Computed values

free-standing (0001) film of 4 cation layers cut from hexagonal (P-3m1) La2O3, indexed on a 3.9 × 3.9 × 6.1 Å cell, 2×2 cell, with 3 NH3 taken up on each face per 53 Å² cell / r2SCAN+rVV10 (remark: not checked against measurements; the lowest empty level may be a vacuum state; sensitive to the arrangement of H; the k-mesh can miss a band edge) / electron affinity (mean of both faces): 0.52 eV / computed band gap (counting any surface states): 3.5 eV